First-principles data

Calculations on TaW2 in P-3m1 with r2SCAN yield a Re(ε) at 633 nm of -2.4 and an imaginary relative permittivity (2nk) at 633 nm of 23. Calculations on Ag3ZnGa2 in Pmmn with r2SCAN yield a Re(ε) at 633 nm of -27 and an imaginary relative permittivity (2nk) at 633 nm of 24. Calculations on Y$_{5}$ScCu$_{6}$ in Immm, No. 71 with r2SCAN yield a Re(ε) at 633 nm of -2.8 and an imaginary relative permittivity (2nk) at 633 nm of 6.4. With r2SCAN, we obtain for Nb$_{2}$Mo$_{3}$ in P4/mmm, No. 123 a Re(ε) at 633 nm of -3.8 and an imaginary relative permittivity (2nk) at 633 nm of 24. Calculations on Ag2CdGeTe2Se2 in Fmm2 with r2SCAN+rVV10 yield a Re(ε) at 633 nm of 7.3 and an imaginary relative permittivity (2nk) at 633 nm of 5.1. With r2SCAN, we obtain for CrCo$_{3}$Ni$_{4}$ in I4/mmm, No. 139 a Re(ε) at 633 nm of -13 and an imaginary relative permittivity (2nk) at 633 nm of 34. Calculations on LaMgIr$_{2}$Ge$_{2}$ in P-3m1, No. 164 with r2SCAN yield a Re(ε) at 633 nm of 0.65 and an imaginary relative permittivity (2nk) at 633 nm of 18. Calculations on Sr$_{2}$IrAl in R3m, No. 160 with r2SCAN+rVV10 yield a Re(ε) at 633 nm of 0.94 and an imaginary relative permittivity (2nk) at 633 nm of 12. Calculations on La$_{2}$Pd$_{6}$P$_{3}$ in P-62m, No. 189 with r2SCAN yield a Re(ε) at 633 nm of 2.9 and an imaginary relative permittivity (2nk) at 633 nm of 19. Calculations on six-layer hexagonal barium ruthenate with r2SCAN yield a Re(ε) at 633 nm of 3.4 and an imaginary relative permittivity (2nk) at 633 nm of 1.2. Calculations on La$_{2}$PtSn$_{2}$ in C2/m, No. 12 with r2SCAN yield a Re(ε) at 633 nm of 5.0 and an imaginary relative permittivity (2nk) at 633 nm of 19. Calculations on Tb9Sb5O5 in P4/n with r2SCAN yield a Re(ε) at 633 nm of 11 and an imaginary relative permittivity (2nk) at 633 nm of 4.6. Calculations on Zr$_{3}$NiP$_{2}$ in Pnma, No. 62 with r2SCAN yield a Re(ε) at 633 nm of 4.1 and an imaginary relative permittivity (2nk) at 633 nm of 19. With r2SCAN, we obtain for Hf2Rh3Sn in P-3m1 a Re(ε) at 633 nm of 6.6 and an imaginary relative permittivity (2nk) at 633 nm of 14. With r2SCAN+rVV10, we obtain for AsP in P2/m a Re(ε) at 633 nm of 15 and an imaginary relative permittivity (2nk) at 633 nm of 9.9. With r2SCAN, we obtain for Hf3Ti in Imm2 a Re(ε) at 633 nm of 2.2 and an imaginary relative permittivity (2nk) at 633 nm of 29. Calculations on Sc$_{4}$Pd$_{3}$Ga$_{16}$ in P4/mmm, No. 123 with r2SCAN yield a Re(ε) at 633 nm of -0.66 and an imaginary relative permittivity (2nk) at 633 nm of 33. With r2SCAN, we obtain for Ti$_{2}$V$_{3}$C$_{4}$ in C2/m, No. 12 a Re(ε) at 633 nm of 3.3 and an imaginary relative permittivity (2nk) at 633 nm of 19. With r2SCAN+rVV10, we obtain for PdPtTe$_{4}$ in P2/m, No. 10 a Re(ε) at 633 nm of -16 and an imaginary relative permittivity (2nk) at 633 nm of 28. With r2SCAN, we obtain for La$_{2}$Au$_{7}$Al$_{12}$ in P-3, No. 147 a Re(ε) at 633 nm of -2.6 and an imaginary relative permittivity (2nk) at 633 nm of 26. Calculations on Au$_{3}$Sn$_{4}$ in C2/m, No. 12 with r2SCAN yield a Re(ε) at 633 nm of -23 and an imaginary relative permittivity (2nk) at 633 nm of 26. With r2SCAN, we obtain for MgIrB$_{4}$ in Pbam, No. 55 a Re(ε) at 633 nm of 13 and an imaginary relative permittivity (2nk) at 633 nm of 9.7. Calculations on Ca$_{5}$LaMg$_{6}$ in Immm, No. 71 with r2SCAN yield a Re(ε) at 633 nm of -6.0 and an imaginary relative permittivity (2nk) at 633 nm of 11. With r2SCAN, we obtain for NbNi$_{3}$Al$_{2}$ in P4/mmm, No. 123 a Re(ε) at 633 nm of 0.43 and an imaginary relative permittivity (2nk) at 633 nm of 9.7.